At the SevenNet-l3i5 (machine-learned potential) level, tetragonal VCoNiSi<sub>6</sub> in No. 107 shows a formation energy per atom of -0.38 eV per atom.

At the MACE-MPA-0 (machine-learned potential) level, orthorhombic Pb<sub>2</sub>NbTiO<sub>6</sub> in No. 25 shows a formation energy per atom of -2.27 eV per atom.

At the PBEsol level, monoclinic In<sub>3</sub>GaAl<sub>2</sub>Sb<sub>6</sub> in No. 8 shows a formation energy per atom of -0.08 eV per atom.

At the PBE level, orthorhombic YSc<sub>3</sub>AlInP<sub>6</sub> in No. 25 (remark: doubtful: it includes the strain energy of another functional's geometry) shows a formation energy per atom of -0.98 eV per atom.

According to SevenNet-0 (machine-learned potential), monoclinic SnPb<sub>3</sub>CGe<sub>3</sub> in No. 8 has a formation energy per atom of 0.56 eV per atom.

According to PBE+U, tetragonal Rb<sub>5</sub>Fe<sub>2</sub>CrO<sub>6</sub> in No. 122 has a formation energy per atom of -1.58 eV per atom.

According to AM05, monoclinic Si<sub>8</sub>CGe<sub>7</sub> in No. 5 (remark: doubtful: it includes the strain energy of another functional's geometry) has a formation energy per atom of 0.09 eV per atom.

According to optB88-vdW, tetragonal Nb<sub>2</sub>Ta<sub>3</sub> in No. 139 has a formation energy per atom of 0.00 eV per atom.